TaO2(ClO2) (P21) by r²SCAN -> optical dielectric constant 4.78
SrIBr (Pbcm) by r²SCAN -> optical dielectric constant 3.62
Li2ZrTeO6 (R3) by r²SCAN -> optical dielectric constant 3.97, frequency of the lowest Γ-point optical mode 178 cm^-1, max. Gamma-point phonon frequency (incl. LO/TO splitting) 831 cm^-1
K4Sr2Sb2O (I4/mmm) by r²SCAN -> optical dielectric constant 6.02, frequency of the lowest Γ-point optical mode 67 cm^-1, max. Gamma-point phonon frequency (incl. LO/TO splitting) 377 cm^-1, mean polar phonon frequency 80 cm^-1
PbP2O6 (P21/c) by r²SCAN -> optical dielectric constant 3.01, frequency of the lowest Γ-point optical mode 33 cm^-1, max. Gamma-point phonon frequency (incl. LO/TO splitting) 1293 cm^-1
AgSnBSe4 (I-4) by r²SCAN -> optical dielectric constant 8.22
CsGaO2 (Fd-3m) by r²SCAN -> optical dielectric constant 3.22, frequency of the lowest Γ-point optical mode -137 cm^-1, max. Gamma-point phonon frequency (incl. LO/TO splitting) 898 cm^-1
Rb2Ni3S4 (Fmmm) by r²SCAN -> optical dielectric constant 6.18, min. optical phonon freq. 68 cm^-1, max. Gamma-point phonon frequency (incl. LO/TO splitting) 376 cm^-1, maximum principal refractive index n_max 2.69, average transverse effective charge of nickel 0.08 e
CsHgScSe3 (Cmcm) by r²SCAN -> optical dielectric constant 6.36
TeSeO4 (P21) by HSE06+D3 -> optical dielectric constant 4.45, frequency of the lowest Γ-point optical mode 37 cm^-1, max. Gamma-point phonon frequency (incl. LO/TO splitting) 973 cm^-1, minimum eigenvalue of the static dielectric tensor 19.66
Cs2TlAlF6 (Fm-3m) by r²SCAN -> optical dielectric constant 2.48, frequency of the lowest Γ-point optical mode 62 cm^-1, max. Gamma-point phonon frequency (incl. LO/TO splitting) 615 cm^-1
orthorhombic perovskite NaTaO3 (Pnma) by r²SCAN -> optical dielectric constant 4.75, frequency of the lowest Γ-point optical mode 56 cm^-1, max. Gamma-point phonon frequency (incl. LO/TO splitting) 949 cm^-1, mean polar phonon frequency 73 cm^-1